Task: estimate the DFT (r2SCAN) result for Na3InI6 [R-3].
Answer: total (electronic + ionic) dielectric constant 8.4

Task: estimate the DFT (r2SCAN) result for LaLuV2O8 [I-4m2] (under biaxial strain of -0.5% in the (001) plane).
Answer: total (electronic + ionic) dielectric constant 12.6

Q: What does DFT (r2SCAN) give for GaB4As3PSb [P1]?
A: The total (electronic + ionic) dielectric constant is 10.9.

Q: What does DFT (r2SCAN) give for LaCN2F [Cmcm]?
A: The total (electronic + ionic) dielectric constant is 14.4.

Q: What does DFT-PBEsol give for Cs4SSe [P4/mmm]?
A: The total (electronic + ionic) dielectric constant is 7.0.

Task: estimate the DFT (r2SCAN) result for CsI2 [C2/m] (+6.75% shear strain between [010] and [100]).
Answer: total (electronic + ionic) dielectric constant 11.3

Task: estimate the BLYP+D4 result for Be2Zn2STe3 [Pmm2].
Answer: total (electronic + ionic) dielectric constant 10.3

Q: What does DFT-PBEsol give for LiAlSe2 [P-4m2]?
A: The total (electronic + ionic) dielectric constant is 7.6.

Q: What does DFT-PBEsol give for MgZn2CdTe4 [Pm] (remark: doubtful)?
A: The total (electronic + ionic) dielectric constant is 10.8.

Task: estimate the DFT (r2SCAN) result for Ca3PbS4 [P4/mmm] (at p = 8 GPa) (remark: doubtful).
Answer: total (electronic + ionic) dielectric constant 16.6

Q: What does DFT-PBEsol give for TlCdBiCl6 [P312]?
A: The total (electronic + ionic) dielectric constant is 11.8.

Task: estimate the DFT-PBEsol result for Mg2ZnCdTe4 [I-4].
Answer: total (electronic + ionic) dielectric constant 9.6